- Y-for-Hf substitution at a (011)-plane 90° domain wall with head-to-tail polarization in the Pca2_1 phase of HfO2, a twin that exchanges b and c, by the operation (a,c,b), charge -1, defect at (0, 0, 0) of the non-polar parent's cell, one defect per 74 Å² of wall, wall moving with oxygen staying in its cation tetrahedron: HSE06 on r2SCAN+rVV10 geometries (remark: not checked against measurements) Eb of the pristine domain wall (same wall area) 0.060 eV
- fluorine substituted on the oxygen site at the 180° domain wall on (010) in ferroelectric Pca2_1 HfO2, with the tetragonal pattern kept and the polar layers in register, charge +1, defect at (0.25, 0.25, 0.25) of the non-polar parent's cell, 4-fold O site, one defect per 53 Å² of wall, wall moving with oxygen staying in its cation tetrahedron: HSE06 on r2SCAN+rVV10 geometries (remark: not checked against measurements) Eb of the pristine domain wall (same wall area) 0.254 eV
- C-for-N substitution at the (21-30) 180° domain wall of wurtzite-structure AlN, an IDB* with a kink every 2½ cells, whose step moves those kinks, charge -1, one defect per 82 Å² of wall: HSE06 on r2SCAN+rVV10 geometries (remark: not checked against measurements) Eb of the pristine domain wall (same wall area) 1.011 eV
- Al in place of Ti at the head-to-tail 90° domain wall on (101) in tetragonal PbTiO3, charge -1, defect at (0.5, 0.5, 0.5) of the non-polar parent's cell, one defect per 89 Å² of wall: r2SCAN+rVV10 (remark: not checked against measurements; a lower bound) Eb of the pristine domain wall (same wall area) 0.043 eV
- Si on the Hf sublattice paired with a missing O atom at the 180° ferroelectric domain wall on (010) in polar orthorhombic (Pca2₁) Hf0.5Zr0.5O2, with the tetragonal pattern reversed and the polar layers in register, which is locally Pbca, cations ordered in planes that alternate along c, charge 0, defect at (0, 0, 0) and (0.25, -0.25, 0.25) of the non-polar parent's cell, 3-fold O site, one defect per 53 Å² of wall, wall moving with oxygen crossing the cation plane: HSE06 on r2SCAN+rVV10 geometries (remark: not checked against measurements) Eb of the pristine domain wall (same wall area) 0.849 eV
- Y on the Zr sublattice paired with a missing O atom at the 180° ferroelectric domain wall on (100) in polar orthorhombic (Pca2₁) ZrO2, with the tetragonal pattern reversed and the polar layers in register, charge +1, defect at (0, 0, 0) and (-0.25, -0.25, 0.25) of the non-polar parent's cell, 3-fold O site, one defect per 51 Å² of wall, wall moving with oxygen crossing the cation plane: r2SCAN+rVV10 (remark: not checked against measurements) Eb of the pristine domain wall (same wall area) 0.077 eV
- aluminum substituted on the hafnium site at the 180° domain wall on (010) in ferroelectric Pca2_1 Hf0.5Zr0.5O2, with the tetragonal pattern kept and the polar layers in register, cations ordered in planes that alternate along c, charge -1, defect at (0, 0, 0) of the non-polar parent's cell, one defect per 53 Å² of wall, wall moving with oxygen staying in its cation tetrahedron: r2SCAN on r2SCAN+rVV10 geometries (remark: not checked against measurements) Eb of the pristine domain wall (same wall area) 0.158 eV
- V_O at the 180° domain wall parallel to (100) in the polar orthorhombic Pca2₁ phase of Hf0.5Zr0.5O2, with the tetragonal pattern reversed and the polar layers in register, cations ordered in planes that alternate along c, charge +2, defect at (0.25, 0.75, 0.25) of the non-polar parent's cell, 3-fold O site, one defect per 51 Å² of wall, wall moving with oxygen crossing the cation plane: HSE06 on r2SCAN+rVV10 geometries (remark: not checked against measurements) Eb of the pristine domain wall (same wall area) 0.106 eV
- Zr-for-Al substitution at the (21-30) 180° domain wall of wurtzite-structure AlN, an IDB* with a kink every 2½ cells, whose step moves those kinks, charge +1, one defect per 82 Å² of wall: PBEsol on r2SCAN+rVV10 geometries (remark: not checked against measurements) Eb of the pristine domain wall (same wall area) 0.940 eV
- 180° domain wall on (21-30) in wurtzite-type AlN containing an Al vacancy, an IDB* with a kink every 2½ cells, whose step moves those kinks, charge -3, one defect per 82 Å² of wall: r2SCAN+rVV10 (remark: not checked against measurements) Eb of the pristine domain wall (same wall area) 1.025 eV
- magnesium substituted on the hafnium site at the 180° domain wall on (010) in ferroelectric Pca2_1 HfO2, with the tetragonal pattern reversed and the polar layers in register, which is locally Pbca, charge -2, defect at (0, 0, 0) of the non-polar parent's cell, one defect per 53 Å² of wall, wall moving with oxygen crossing the cation plane: PBEsol on r2SCAN+rVV10 geometries (remark: not checked against measurements) Eb of the pristine domain wall (same wall area) 0.806 eV
- La on the Zr sublattice paired with a missing O atom at the 180° ferroelectric domain wall on (100) in polar orthorhombic (Pca2₁) ZrO2, with the tetragonal pattern reversed and the polar layers in register, charge +1, defect at (0, 0, 0) and (0.25, -0.25, -0.25) of the non-polar parent's cell, 3-fold O site, one defect per 51 Å² of wall, wall moving with oxygen crossing the cation plane: LDA on r2SCAN+rVV10 geometries (remark: not checked against measurements) Eb of the pristine domain wall (same wall area) 0.103 eV
- Mg in place of Li at the 180° domain wall on (11-20) in R3c LiNbO3, the Y wall, charge +1, defect at (0.25, 0.25, 0.25) of the non-polar parent's rhombohedral cell, one defect per 82 Å² of wall: PBEsol on r2SCAN+rVV10 geometries (remark: not checked against measurements) Eb of the pristine domain wall (same wall area) 0.172 eV
- V_Ga–O_N complex at the 180° (10-10) domain wall in wurtzite GaN, the zigzag inversion boundary IDB*, charge -2, defect at (0.333, 0.667, 0) and (0.333, 0.667, -0.5) of the non-polar parent's cell, one defect per 99 Å² of wall, wall moving held flat: LDA on r2SCAN+rVV10 geometries (remark: not checked against measurements) Eb of the pristine domain wall (same wall area) 3.459 eV
- tungsten substituted on the hafnium site at the 180° domain wall on (010) in ferroelectric Pca2_1 Hf0.5Zr0.5O2, with the tetragonal pattern reversed and the polar layers in register, which is locally Pbca, cations ordered in planes that alternate along c, charge +2, defect at (0, 0, 0) of the non-polar parent's cell, one defect per 53 Å² of wall, wall moving with oxygen crossing the cation plane: r2SCAN on r2SCAN+rVV10 geometries (remark: not checked against measurements) Eb of the pristine domain wall (same wall area) 0.774 eV
- O vacancy paired with La replacing Hf at a head-to-tail 90° domain wall parallel to (011) in the ferroelectric o-phase (Pca21) of HfO2, a twin that exchanges b and c, by the operation (a,c,b), charge +1, defect at (0, 0, 0) and (0.25, -0.25, -0.25) of the non-polar parent's cell, 3-fold O site, one defect per 74 Å² of wall, wall moving with oxygen staying in its cation tetrahedron: PBEsol on r2SCAN+rVV10 geometries (remark: not checked against measurements) Eb of the pristine domain wall (same wall area) 0.079 eV
- Hf in place of Nb at the 180° domain wall on (11-20) in R3c LiNbO3, the Y wall, charge -1, defect at (0.5, 0.5, 0.5) of the non-polar parent's rhombohedral cell, one defect per 82 Å² of wall: HSE06 on r2SCAN+rVV10 geometries (remark: not checked against measurements) Eb of the pristine domain wall (same wall area) 0.219 eV
- La on the Hf sublattice paired with a missing O atom at the 180° ferroelectric domain wall on (100) in polar orthorhombic (Pca2₁) Hf0.5Zr0.5O2, with the tetragonal pattern reversed and the polar layers in register, cations ordered in planes that alternate along c, charge +1, defect at (0, 0, 0) and (0.25, -0.25, -0.25) of the non-polar parent's cell, 3-fold O site, one defect per 51 Å² of wall, wall moving with oxygen crossing the cation plane: HSE06 on r2SCAN+rVV10 geometries (remark: not checked against measurements) Eb of the pristine domain wall (same wall area) 0.106 eV
- silicon substituted on the zirconium site at the 180° domain wall on (010) in ferroelectric Pca2_1 ZrO2, with the tetragonal pattern kept and the polar layers in register, charge 0, defect at (0, 0, 0) of the non-polar parent's cell, one defect per 54 Å² of wall, wall moving with oxygen staying in its cation tetrahedron: PBEsol on r2SCAN+rVV10 geometries (remark: not checked against measurements) Eb of the pristine domain wall (same wall area) 0.098 eV
- Fe_Ti at the 90° head-to-tail (101) DW in tetragonal PbTiO3, charge -1, defect at (0.5, 0.5, 0.5) of the non-polar parent's cell, one defect per 89 Å² of wall: PBEsol on r2SCAN+rVV10 geometries (remark: not checked against measurements; a lower bound) Eb of the pristine domain wall (same wall area) 0.047 eV
- Hf-for-Al substitution at the (21-30) 180° domain wall of wurtzite-structure AlN, an IDB* with a kink every 2½ cells, whose step moves those kinks, at +2% biaxial strain across the polar axis, charge +1, one defect per 82 Å² of wall: r2SCAN+rVV10 (remark: not checked against measurements) Eb of the pristine domain wall (same wall area) 0.835 eV
- Ca-for-Al substitution at the (21-30) 180° domain wall of wurtzite-structure AlN, an IDB* with a kink every 2½ cells, whose step moves those kinks, charge -1, one defect per 82 Å² of wall: r2SCAN on r2SCAN+rVV10 geometries (remark: not checked against measurements) Eb of the pristine domain wall (same wall area) 1.027 eV
- Mg on the Ti site at the 180° ferroelectric domain wall on the (100) plane in tetragonal PbTiO3, with a and b clamped to SrTiO3, charge -2, defect at (0.5, 0.5, 0.5) of the non-polar parent's cell, one defect per 65 Å² of wall, wall moving held flat: PBEsol on r2SCAN+rVV10 geometries (remark: not checked against measurements) Eb of the pristine domain wall (same wall area) 0.317 eV
- Sc_Al–V_N complex at the 180° (10-10) domain wall in wurtzite AlN, the zigzag inversion boundary IDB*, charge +1, defect at (0.333, 0.667, 0) and (0.333, 0.667, 0.5) of the non-polar parent's cell, one defect per 93 Å² of wall, wall moving held flat: PBEsol on r2SCAN+rVV10 geometries (remark: not checked against measurements) Eb of the pristine domain wall (same wall area) 2.868 eV